First-principles data

Within rVV10, GePbSe2 (Pmc21) is found to have a volume of 27 Å³/atom.